Computed values

rev-vdW-DF2 gives hexagonal TaB2 (remark: doubtful: it includes the strain energy of another functional's geometry) a formation energy of -0.68 eV per atom. When it is measured, the formation enthalpy is -209.2 kJ/mol (298 K).
rVV10 gives a 2D sheet of BAs (Fmm2) (4 monolayers) (remark: doubtful) a height between the outermost atoms of 11.71 Å and a mean spacing of the layers of 3.901 Å.
vdW-DF predicts that Ga4AlPAs4 (Imm2) (remark: doubtful: it includes the strain energy of another functional's geometry) has a formation energy of -0.38 eV per atom.
r²SCAN predicts that Na4Br3F (Pm-3m) has a hole mass (harmonic mean over directions) of 1.450 m_e.
r²SCAN predicts that Ag(Hg) (site 1 of 2) in CdHg4Te5 (F222) (site fraction 1/12) has a substitution energy of 0.57 eV.
r²SCAN predicts that the (001) facet of niningerite (MgS) (film 10.4 angstroms in thickness) has an electron affinity of 2.32 eV.
PBEsol gives Ag(Mg) in MgTe (I4/mmm) (+1.5% biaxial strain in the (001) plane, 1/16 doping) a lattice constant a of 4.239 Å, a lattice constant c of 5.849 Å, a mean distance from the doped site to its 6 nearest neighbours of 2.980 Å and a change in volume per atom of -0.228 %.
PBEsol gives P(Si) (site 1 of 3) in GeSi7 (R3) (in-plane biaxial strain of -1.5%, (0001) orientation (pseudocubic {111}), 1-in-28 substitution) a lattice constant a of 9.270 Å, a lattice constant c of 5.791 Å, a mean distance from the doped site to its 4 nearest neighbours of 2.342 Å and a change in volume per atom of -0.183 %.